Calculated properties

Within HSE06 hybrid DFT, TaNbMo6 (P4/mmm) is found to have a density of states within about 0.2 eV of the Fermi energy of 0.380 states/eV per atom.

TiTaPd₂Si₂ (Amm2) (on the lattice of TiTaNi2Si2) was studied in HISS+SOC, where its density of states within about 0.2 eV of the Fermi energy equals 0.384 states/eV per atom.

Within HSE06 hybrid DFT, C15b HfNi₅ (remark: doubtful: the cells may be in different spin or electronic states, so their differences needn't come from the stated change) is found to have a density of states within about 0.2 eV of the Fermi energy of 0.208 states/eV per atom.

Y₂ZnAl₆ (C2/m) was studied in optPBE-vdW, where its density of states within about 0.2 eV of the Fermi energy equals 0.308 states/eV per atom.

Within WC, MgZr₃Cu₂NiAl₂ (Amm2) is found to have a density of states within about 0.2 eV of the Fermi energy of 0.685 states/eV per atom.

Within r2SCAN-L, CaCu (Cmcm) is found to have a density of states within about 0.2 eV of the Fermi energy of 0.550 states/eV per atom and an average Fermi velocity of 5.457 10⁵ m/s.

Within r2SCAN meta-GGA, VRuAuZn (F4̄3m) is found to have a density of states within about 0.2 eV of the Fermi energy of 0.725 states/eV per atom, an average Fermi velocity of 2.392 10⁵ m/s, a spin polarization ratio near the Fermi energy of 61.47 % and a highest spin moment of any atom of 1.774 μ_B.

PdAuIn₂ (P3̄m1) was studied in TPSS, where its density of states within about 0.2 eV of the Fermi energy equals 0.418 states/eV per atom and its average Fermi velocity equals 9.303 10⁵ m/s.